Computed values

| formula | symmetry | functional | remark | directional harmonic mean hole mass ⟨1/m_h*⟩⁻¹ [m_0] |
|---|---|---|---|---|
| GaAl5PAs5 | Pm | GGA-PBE | - | 0.217 |
| monoclinic WMoTe4 | C2/m, No. 12 | rev-vdW-DF2 | doubtful | 1.521 |
| monoclinic ZnHgS2 | Cm, No. 8 | GGA-PBE | - | 0.212 |
| Cs2Ag2I3Cl3 | Fmm2 | LDA | doubtful: the gap is so narrow that the bands may be inverted | 0.265 |